formula	space group	theory	remark	result	measured
AgMnOS	P4/nmm	HSE06 hybrid DFT	-	calculated energy band gap 0.0 eV	-
N2PaSbTh	I4mm	r²SCAN with spin–orbit coupling	-	energy separation of the spin-split valence bands 38 meV; valence-band spin-splitting coefficient α 0.82 eV Å; spin splitting of the conduction band 91 meV; conduction-band spin-splitting constant α 1.3 eV Å	-
C11H8O3	C2/c	r²SCAN+rVV10	-	conduction-band effective mass 2.10 m₀	-
GeNi3	I4/mmm	r2SCAN meta-GGA	metallic, and in good metals electrons carry most of the heat	Pugh ratio (K/G) 2.92; compressional wave velocity 5.78 km/s; S-wave velocity VS 2.80 km/s; mean sound velocity vm 3.15 km/s; T_Debye 421 K; glass limit of κ_lat 1.3 W/m-K	-
NaCl-type strontium monotelluride	-	r²SCAN+rVV10 shifted to the HSE06 gap	-	static refractive index n(0) 2.32; electronic dielectric constant 5.38; refractive index at 589 nm 2.48; E_onset (direct absorption, α = 1/μm) 3.26 eV; calculated absorption onset relative to the band gap 0.82 eV; E_onset (direct absorption, α = 10/μm) 3.37 eV	refractive index = 2.46 (at 535 nm)
O10Pu4U	I4/m	r²SCAN+U	-	mean atomic volume 13 Å³ per atom	-
AuF6Mg	C2/c	r2SCAN meta-GGA	-	conduction-band effective mass 3.60 m₀	-
LaSe6Tb2Tl3	C2/m	r²SCAN+rVV10 shifted to the HSE06 gap	-	static refractive index n(0) 2.72; electronic dielectric constant 7.40; refractive index at 589 nm 2.98; double refraction at long wavelengths 0.061; birefringence value (Δn) at λ = 589 nm 0.083; E_onset (direct absorption, α = 1/μm) 2.79 eV	-
PbPdTeO6	P-31c	r²SCAN shifted to the HSE06 gap	-	calculated absorption onset relative to the band gap 0.39 eV; E_onset (direct absorption, α = 10/μm) 2.74 eV; direct contribution to the absorption coefficient at 589 nm 0.00 per μm; ideal solar cell efficiency for a 0.5 μm thick absorber with direct absorption only 7.9 %	-
Gd2Pt	Pnma	r2SCAN meta-GGA	-	5d-projected electron count per Gd site in the occupied bands 2.1; centroid of the occupied Gd 5d PDOS (EF = 0) -2.09 eV; 4f-projected electron count per Gd site in the occupied bands 7.0; centroid of the occupied Gd 4f PDOS (EF = 0) -5.56 eV; 5d-projected electron count per Pt site in the occupied bands 8.9; centroid of the occupied Pt 5d PDOS (EF = 0) -3.61 eV	-
rubidium lanthanum tungstate	C2/m	r2SCAN meta-GGA	-	4p-projected electron count per Rb site in the occupied bands 6.0; centre of gravity of the occupied Rb 4p states with respect to the top of the valence band -8.30 eV; 5d-projected electron count per La site in the occupied bands 1.0; centre of gravity of the occupied La 5d states with respect to the top of the valence band -2.80 eV; 4f-projected electron count per La site in the occupied bands 0.2; centre of gravity of the occupied La 4f states with respect to the top of the valence band -1.76 eV	-
α-boric oxide	P3_121	r2SCAN meta-GGA	-	mean Bader atomic volume of boron 1.4 Å3; mean Bader atomic volume of oxygen 14.3 Å3	-
AgFNiO4S	P-1	r²SCAN+U	-	Vzz(F) 9.25 ×10²¹ V/m²; electric field gradient asymmetry η at the fluorine nucleus 0.73	-
B7NiY3	Cmcm	r2SCAN meta-GGA	-	ħω_p 2.58 eV; rms electron group velocity at EF 2.97 ×10⁵ m/s; product of electrical resistivity ρ and carrier mean free path λ 23.3 ×10⁻¹⁶ Ω m²; lowest plasma frequency ωp 1.81 eV; plasma frequency along the direction where it is highest 3.49 eV; ρλ product along the best axis 13.6 ×10⁻¹⁶ Ω m²	-
BrGdO3Se	Pnma	r2SCAN meta-GGA	-	a-axis hole effective mass 3.4 m₀; hole effective mass along the c axis 6.9 m₀; b-axis hole effective mass 10 m₀	-
BaS2Zn	Pnma	r²SCAN with spin–orbit coupling	-	energy separation of the spin-split valence bands 0.00 meV; valence-band spin-splitting coefficient α 0.00 eV Å; spin splitting of the conduction band 0.00 meV; conduction-band spin-splitting constant α 0.00 eV Å	-
SeSr3Te2	Immm	r²SCAN+rVV10	-	average Bader charge of Sr 1.49 e; average Bader charge of Te -1.47 e; average Bader charge of Se -1.52 e	-
Au8InMg2	Immm	r2SCAN meta-GGA	-	N(EF) including spin-orbit coupling 0.28 per eV per atom	-
Ca2RhAuN	P4/mmm	r2SCAN meta-GGA	-	average Bader charge of Ca 1.42 e; average Bader charge of Rh -0.20 e; average Bader charge of Au -1.25 e; average Bader charge of N -1.39 e	-
BaBi2InZn	C2/m	r²SCAN+rVV10	elastically unstable	single-crystal elastic constant C46 3.5 GPa	-
Ag2MgZn2	P4/mbm	r2SCAN meta-GGA	-	optical reflectivity R at 450 nm 76 %; optical reflectivity R at 550 nm 74 %; optical reflectivity R at 633 nm 72 %; optical reflectivity R at 650 nm 71 %	-
MgFe4Sn6	I-42m	r2SCAN meta-GGA	-	calculated fundamental gap including spin–orbit effects 0.00 eV	-
EuHg	Pm-3m	r2SCAN meta-GGA	-	absolute local spin moment on Eu including SOC 6.89 μB	-
Ca2HfMoO6	P2_1/c	r²SCAN+U shifted to the HSE06 gap	-	calculated absorption onset relative to the band gap 0.14 eV; E_onset (direct absorption, α = 10/μm) 2.15 eV; direct contribution to the absorption coefficient at 589 nm 7.9 per μm; ideal solar cell efficiency for a 0.5 μm thick absorber with direct absorption only 14.3 %	-
Au4Ca3Si2	C2/m	r2SCAN meta-GGA	-	N(EF) including spin-orbit coupling 0.42 per eV per atom	-
CaGa2Zn2	I4/mmm	r2SCAN meta-GGA	-	absorption cross section per particle volume (C_abs/V) for a small sphere immersed in water, 400 to 700 nm 15 μm²/μm³; absorption cross section per particle volume (C_abs/V) for a small sphere immersed in water, 700 to 1350 nm 6.2 μm²/μm³	-
C10H18CuN6S2	P-1	r²SCAN+rVV10	-	E above hull 211 meV/atom; crystal binding energy relative to isolated atoms 4.33 eV atom⁻¹; calculated density 1.72 g cm⁻³	-
Cu2La4N	C2/m	r2SCAN meta-GGA	-	N quadrupolar coupling constant CQ (absolute value) 0.177 MHz; highest NQR transition frequency for N 0.145 MHz	-
As5SSc6	C2/m	r2SCAN meta-GGA	-	3p-projected electron count per S site in the occupied bands 4.8; centroid of the occupied S 3p PDOS (EF = 0) -4.88 eV	-
thallous sulfide	P31m	r²SCAN with spin–orbit coupling	-	energy separation of the spin-split valence bands 9 meV; spin splitting of the conduction band 11 meV	-
LiMgHf2Rh4	R-3m	r2SCAN meta-GGA	-	L* 72; redness (a*) 17; b* -1; colour coordinate C* (CIELAB) 17	-
BaTiPdAs2	I-4m2	r2SCAN meta-GGA	-	calculated minimum direct band gap 0.16 eV	-